Simulation summary

According to LAK, trigonal Al6P5N [#157] (ε_biax = +1.2% in the (0001) plane) has a ΔE vs. the undeformed cell of 3.848 meV per atom and a mean in-plane stress (negative in compression) of 2.780 GPa.
At the DFT-PBEsol level, orthorhombic GeSi2O6 [#21] (ε_biax = -2.25% in the (001) plane) shows a ΔE vs. the undeformed cell of 5.591 meV per atom and a mean in-plane stress (negative in compression) of -2.580 GPa.
At the PET-OMat-S+D3(BJ) (machine-learned potential) level, orthorhombic TaVO5 [#62] (ε_biax = -1.2% in the (001) plane) shows a ΔE vs. the undeformed cell of 2.338 meV per atom and a mean in-plane stress (negative in compression) of -1.845 GPa.
According to PBE+D3(BJ), monoclinic ordered Zr0.5Ti0.5Se2 [#10] (ε_biax = +1.5% in the (100) plane) has a ΔE vs. the undeformed cell of 3.668 meV per atom and a mean in-plane stress (negative in compression) of 1.833 GPa.
At the MACE-MPA-0 (machine-learned potential) level, orthorhombic MnGeO4 [#65] (shear strain of +4.5% between the [001] and [010] directions) shows a ΔE vs. the undeformed cell of 8.527 meV per atom and a shearing stress (τ) of 6.356 GPa.
According to CHGNet 0.3.0 (machine-learned potential), trigonal WTi3CN3 [#156] (uniaxial strain ∥ [11-20]: +1%) has a ΔE vs. the undeformed cell of 0.719 meV per atom and a σ_uniaxial (tensile > 0) of 2.299 GPa.
At the PET-MAD-S 1.6 (machine-learned potential) level, orthorhombic ordered Mg0.25Zn0.75O [#38] (ε_biax = -1.2% in the (010) plane) shows a ΔE vs. the undeformed cell of 2.249 meV per atom and a mean in-plane stress (negative in compression) of -2.539 GPa.
At the DFT-PBE level, orthorhombic ordered Mg0.5Zn0.5F2 [#65] (shear strain of +1.5% between the [010] and [001] directions) shows a ΔE vs. the undeformed cell of 0.341 meV per atom and a shearing stress (τ) of 0.623 GPa.
According to PBE+D3(BJ), Mo3ReS4Se4 [P3m1] (+2% biaxial strain in the (0001) plane) has a ΔE vs. the undeformed cell of 8.194 meV per atom and a mean in-plane stress (negative in compression) of 3.578 GPa.
At the DFT-PBEsol level, nitratine (sodium nitrate) (uniaxial strain ∥ [11-20]: -1%) shows a ΔE vs. the undeformed cell of 0.211 meV per atom and a σ_uniaxial (tensile > 0) of -0.395 GPa.
According to DFT-PBE, monoclinic ordered InGa0.5Al0.5O3 [#8] (ε_biax = +1% in the (100) plane) has a ΔE vs. the undeformed cell of 1.131 meV per atom and a mean in-plane stress (negative in compression) of 1.677 GPa.
According to GFN1-xTB (tight binding), monoclinic ordered In0.75Al0.25N [#6] (uniaxial strain ∥ [010]: -2.25%) has a ΔE vs. the undeformed cell of 2.571 meV per atom and a σ_uniaxial (tensile > 0) of -2.138 GPa.
According to SevenNet-0 (machine-learned potential), orthorhombic TiRuIr2O8 [#35] (uniaxial strain ∥ [010]: +0.8%) has a ΔE vs. the undeformed cell of 0.632 meV per atom and a σ_uniaxial (tensile > 0) of 2.314 GPa.
According to PET-OMAD-S (machine-learned potential), Ga3AlSb4 [P3m1] (+1.5% shear strain between [1-100] and [11-20]) has a ΔE vs. the undeformed cell of 0.449 meV per atom and a shearing stress (τ) of 0.357 GPa.
According to DFT-PBEsol, rhombohedral ordered Ga0.5Al0.5Sb [#160] (uniaxial strain ∥ [0001]: -1.5%) has a ΔE vs. the undeformed cell of 1.922 meV per atom and a σ_uniaxial (tensile > 0) of -1.389 GPa.
According to PET-OMat-S (machine-learned potential), hexagonal ordered Ta0.5Nb0.5P [#187] (ε_biax = +2.25% in the (0001) plane) has a ΔE vs. the undeformed cell of 16.27 meV per atom and a mean in-plane stress (negative in compression) of 6.864 GPa.
At the Stillinger-Weber (force field) level, trigonal ordered CdTe0.25S0.25Se0.5 [#156] (ε_biax = +1.5% in the (0001) plane) shows a ΔE vs. the undeformed cell of 3.972 meV per atom and a mean in-plane stress (negative in compression) of 1.479 GPa.
At the DFT-PBE level, tetragonal ordered Ga0.5Al0.5P [#115] (uniaxial strain ∥ [100]: +0.8%) shows a ΔE vs. the undeformed cell of 0.500 meV per atom and a σ_uniaxial (tensile > 0) of 1.014 GPa.
At the MACE-MPA-0 (machine-learned potential) level, beta-quartz silica (ε_biax = +2% in the (10-10) plane) shows a ΔE vs. the undeformed cell of 7.476 meV per atom and a mean in-plane stress (negative in compression) of 4.265 GPa.
At the SevenNet-l3i5 (machine-learned potential) level, NaCl-type indium arsenide (under biaxial strain of +1.6% in the (111) plane, other dimensions fixed) shows a ΔE vs. the undeformed cell of 4.586 meV per atom and a mean in-plane stress (negative in compression) of 1.855 GPa.
At the PET-OMat-S (machine-learned potential) level, tetragonal Fe2RhCo [#123] (shear strain of +1.12% between the [100] and [001] directions) shows a ΔE vs. the undeformed cell of 0.515 meV per atom and a shearing stress (τ) of 1.182 GPa.
According to PBE+D3(BJ), W3MoS3Se5 [P3m1] (-3% uniaxial strain along [11-20], other dimensions held) has a ΔE vs. the undeformed cell of 12.68 meV per atom and a σ_uniaxial (tensile > 0) of -7.341 GPa.
According to DFT-PBE, Ba2ZrPbO6 [P4/mmm] (+1.5% biaxial strain in the (001) plane) (remark: doubtful) has a ΔE vs. the undeformed cell of 5.387 meV per atom.
At the HSE03 level, cubic Ag3CuI4 [#215] (ε_biax = +2.4% in the (110) plane) (remark: doubtful: it includes the strain energy of another functional's geometry) shows a ΔE vs. the undeformed cell of 4.071 meV per atom.
At the PW91 level, rhombohedral ordered Sc0.5In0.5N [#166] (ε_biax = -1.6% in the (0001) plane) shows a ΔE vs. the undeformed cell of 8.380 meV per atom and a mean in-plane stress (negative in compression) of -6.994 GPa.
At the DFT-PBEsol level, NiCu9 [P-6m2] (-2% uniaxial strain along [11-20]) (remark: doubtful) shows a ΔE vs. the undeformed cell of 3.563 meV per atom.
At the PET-OMAD-S (machine-learned potential) level, rhombohedral Hf2Zr2WC5 [#166] (ε_biax = -1% in the (0001) plane) shows a ΔE vs. the undeformed cell of 3.751 meV per atom and a mean in-plane stress (negative in compression) of -5.124 GPa.
According to PET-OMat-S (machine-learned potential), orthorhombic FeCo2Sn3 [#65] (uniaxial strain ∥ [100]: +1%) has a ΔE vs. the undeformed cell of 0.477 meV per atom and a σ_uniaxial (tensile > 0) of 0.847 GPa.
At the SevenNet-l3i5+D3(BJ) (machine-learned potential) level, orthorhombic Ba2SrTi3O9 [#25] (uniaxial strain ∥ [100]: +0.5%) shows a ΔE vs. the undeformed cell of 0.207 meV per atom and a σ_uniaxial (tensile > 0) of 1.042 GPa.
At the DFT-PBEsol level, tetragonal PbSn4S5 [#139] (under uniaxial strain of +2% in the [001] direction, other dimensions fixed) shows a ΔE vs. the undeformed cell of 3.982 meV per atom and a σ_uniaxial (tensile > 0) of 2.591 GPa.
According to DFT-PBEsol, NiO [P42/mmc] (-2% uniaxial strain along [100]) has a ΔE vs. the undeformed cell of 2.960 meV per atom and a σ_uniaxial (tensile > 0) of -4.702 GPa.
At the PET-MAD-S 1.6+D3(BJ) (machine-learned potential) level, Sc5InN6 [C2/m] (+3% biaxial strain in the (001) plane, other dimensions held) shows a ΔE vs. the undeformed cell of 27.97 meV per atom and a mean in-plane stress (negative in compression) of 12.05 GPa.